Simulation summary

1. pre-perovskite lead(II) titanate [I4/m]: r2SCAN calculated lowest direct bandgap 2.616 eV